Simulation summary

Ga₄Fe₄Y₃ (I4̄2m) | LDA | electronic DOS in a window of about ±0.4 eV centered on the Fermi energy: 0.997 states/eV per atom | spin polarization near the Fermi level: -30.80 % | maximum local spin moment: 1.725 Bohr magnetons
cubic perovskite FeBaO₃ | r2SCAN+rVV10 | electronic DOS in a window of about ±0.4 eV centered on the Fermi energy: 0.160 states/eV per atom | spin polarization near the Fermi level: 36.30 % | maximum local spin moment: 3.405 Bohr magnetons
Rh₆BaSi₄ (P6̄m2), Sn substitutional on Si (Sn_Si) (9-fold site), 8.33% Sn-doped | r2SCAN+D3(BJ)-ATM+SOC | electronic DOS in a window of about ±0.4 eV centered on the Fermi energy: 0.357 states/eV per atom
RuTiP (P31m), As substitutional on P (As_P) (next to 6 Ru and 3 Ti), 1/9 substitution | HSE | electronic DOS in a window of about ±0.4 eV centered on the Fermi energy: 0.377 states/eV per atom